We ran r2SCAN on GdNiGe (gadolinium nickel germanide) [Pnma, No. 62] and found that its net moment is 0.00 μB/atom.

When Ca2Zn(PO4)2 [P-1, No. 2] is calculated with r2SCAN, the net moment is 0.00 μB/atom.

We ran r2SCAN on Ag4Ir3Re(SO4)8 [P-1, No. 2] (remark: the magnetic order is undecided) and found that its net moment is 0.04 μB/atom.

When Dy2Sc3S6 (dysprosium scandium sulfide) [C2/m, No. 12] is calculated with r2SCAN (remark: 4f moments left out), the net moment is 0.00 μB/atom.